Simulation summary

With r2SCAN, we obtain for a (100)-oriented surface of Ga5N2P3 in Imm2, #44 (7.1 Å thick layer) a CBM depth below vacuum of 3.83 eV.

With sX-LDA, we obtain for a (100)-oriented surface of ordered Cd0.5Hg0.5S in Pna2_1, #33 (14.3 Å thick layer) a CBM depth below vacuum of 4.89 eV.

Calculations on a (010)-oriented surface of barium titanate (BaTiO3) in C2/c, #15 (10.8 Å thick layer) with HISS+SOC yield a CBM depth below vacuum of 1.36 eV. When BaTiO3 (phase not stated) is measured, the electron affinity is 3.82 eV (conduction band minimum relative to vacuum).

Calculations on a (100)-oriented surface of ordered Cd0.4Zn0.6Se in I-4m2, #119 (8.2 Å thick layer) with r2SCAN yield a CBM depth below vacuum of 3.93 eV.

With r2SCAN, we obtain for a (010)-oriented surface of Na4TlI5 in Immm, #71 (6.6 Å thick layer) a CBM depth below vacuum of 1.90 eV.

Calculations on a (100)-oriented surface of AlTiTaO6 in P4_2nm, #102 (9.2 Å thick layer) with r2SCAN yield a CBM depth below vacuum of 5.28 eV.

With HSE06, we obtain for the (100) surface of Ag2SnS2Se in Cmc21 (18.3 Å film) a CBM depth below vacuum of 4.32 eV.

With LDA, we obtain for a two-dimensional structure of ZrICl in C2/m, #12 (1L nanosheet) a CBM depth below vacuum of 3.50 eV.

Calculations on a two-dimensional structure of ordered In0.875Ga0.125Se in Cm, #8 (number of layers: 2) with HSE12s+SOC (remark: doubtful) yield a CBM depth below vacuum of 4.19 eV.

With r2SCAN+rVV10, we obtain for a (100)-oriented surface of ordered Mg0.5Zn0.5Se in Pna2_1, #33 (10.6 Å thick layer) a CBM depth below vacuum of 3.44 eV.

With HSE06, we obtain for a (100)-oriented surface of Cs2SnCl3Br in I4mm, #107 (13.7 Å thick layer) a CBM depth below vacuum of 2.25 eV.

With HSE06, we obtain for the (100) surface of In4GaP4As in Imm2 (8.2 Å film) a CBM depth below vacuum of 3.71 eV.

With optPBE-vdW, we obtain for the (010) surface of SrAg2Te2 in C2/c (8.8 Å film) a CBM depth below vacuum of 3.00 eV.

Calculations on a (010)-oriented surface of FeSbSe in P2_1/c, #14 (6.0 Å thick layer) with HISS yield a CBM depth below vacuum of 4.39 eV.

Calculations on a (11-20)-oriented surface of In4AlN3P2 in R3m, #160 (7.3 Å thick layer) with r2SCAN+rVV10 yield a CBM depth below vacuum of 4.40 eV.

With PBEsol, we obtain for a two-dimensional structure of ordered SnS0.25Se1.75 in Cm, #8 (number of layers: 2) (remark: doubtful) a CBM depth below vacuum of 5.28 eV.